{"compound": "baddeleyite-type hafnium oxide", "system": "substitutional Ba on the Hf site (BaHf), charge -2, atom: Hf with 7 O at 2.01 to 2.36 Å, 3.4 Å from the defect", "method": "r²SCAN", "Bader charge of Hf (ground state) [e]": 2.61, "change in the Bader charge of Hf (from the perfect crystal) [e]": -0.04}